lithium niobate-type MgTiO3 / rSCAN / orientationally averaged effective hole mass (harmonic average): 1.917 m₀
CaPb3Te2Br4 (space group Pm) / rVV10 (remark: doubtful) / orientationally averaged effective hole mass (harmonic average): 2.324 m₀
Zn3HgSSeTe2 (space group Cm) / PBEsol / orientationally averaged effective hole mass (harmonic average): 0.113 m₀ / VRH shear modulus G: 22.75 GPa / Young's modulus E in the Hill approximation: 60.07 GPa / Γ-point frequency of the computational cell's topmost phonon branch: 289.3 1/cm / energy relative to the composition-weighted average of Hg4SSeTe2 and Zn4SSeTe2 in their I-42m forms: 4.984 meV atom⁻¹ / Voigt-Reuss-Hill Poisson ratio ν_VRH: 0.321
Cs1 F6 Ge1 Li1 (space group P312) / LDA (remark: doubtful) / orientationally averaged effective hole mass (harmonic average): 3.445 m₀
AgAlSe2O8 (space group C2/m) / PBEsol (remark: doubtful) / orientationally averaged effective hole mass (harmonic average): 4.668 m₀
Al1 In3 O12 Sc4 (space group P-1) / r2SCAN (remark: doubtful) / orientationally averaged effective hole mass (harmonic average): 2.304 m₀
Al3 As8 Ga1 In4 (space group I-4m2) / PBEsol / orientationally averaged effective hole mass (harmonic average): 0.075 m₀ / VRH shear modulus G: 32.46 GPa / Young's modulus E in the Hill approximation: 83.15 GPa / elastic tensor component C11: 113.5 GPa / elastic tensor component C12: 28.16 GPa
BaSrBiSbO6 (space group Cm) / r2SCAN / orientationally averaged effective hole mass (harmonic average): 0.890 m₀ / Γ-point frequency of the computational cell's topmost phonon branch: 678.6 1/cm
N1 Sb1 Se1 (space group P21/c) / r²SCAN+D3(BJ) (remark: doubtful: it relaxed to a cell whose proportions differ from the given one's by over 8%) / orientationally averaged effective hole mass (harmonic average): 0.471 m₀ / Γ-point frequency of the computational cell's topmost phonon branch: 2407 1/cm
Cd3 Hg1 S3 Se1 (space group R3m) / BEEF-vdW (remark: doubtful: the gap is so narrow that the bands may be inverted) / orientationally averaged effective hole mass (harmonic average): 0.148 m₀
Sr2ZnO3 (space group Imm2) / PBEsol+U (remark: doubtful) / orientationally averaged effective hole mass (harmonic average): 4.109 m₀
Al2 As1 Sb1 (space group P-4m2), 1 + 1 superlattice / PBEsol+D3(BJ) / orientationally averaged effective hole mass (harmonic average): 0.188 m₀
Al5InSbAs5 (space group Cm) / r2SCAN / orientationally averaged effective hole mass (harmonic average): 0.239 m₀ / Γ-point frequency of the computational cell's topmost phonon branch: 380.9 1/cm / energy relative to the composition-weighted average of In6SbAs5 and Al6SbAs5 in their Cm forms: 7.503 meV atom⁻¹
Bi3 Sb1 Se3 Te3 (space group R3m) / r²SCAN+D3(BJ) / orientationally averaged effective hole mass (harmonic average): 0.336 m₀
Al1 In4 P5 (space group I-4m2) / revTPSS / orientationally averaged effective hole mass (harmonic average): 0.190 m₀
Br2 Xe1 (space group I4/mmm) / GLLB-SC (remark: doubtful) / orientationally averaged effective hole mass (harmonic average): 6.009 m₀
YRhTe (space group F-43m) / TM / orientationally averaged effective hole mass (harmonic average): 0.169 m₀
Ga1 N2 Sc1 (space group R-3m) / SCAN / orientationally averaged effective hole mass (harmonic average): 0.650 m₀
CuBiO4 (space group I-4) / mTASK (remark: doubtful) / orientationally averaged effective hole mass (harmonic average): 3.937 m₀
H2 In2 O2 S1 Se1 (space group Pm) / LDA (remark: doubtful) / orientationally averaged effective hole mass (harmonic average): 0.424 m₀
S1 Se5 Sn2 Zr1 (space group P3m1) / mBEEF / orientationally averaged effective hole mass (harmonic average): 0.333 m₀
O8 Si1 Sn6 (space group F-43m) / MS0 (remark: doubtful) / orientationally averaged effective hole mass (harmonic average): 1.363 m₀
Bi1 K1 Se2 (space group R3m) / TASK / orientationally averaged effective hole mass (harmonic average): 1.372 m₀
Ca2 Cu4 Se1 Te3 (space group Cm) / LDA / orientationally averaged effective hole mass (harmonic average): 0.202 m₀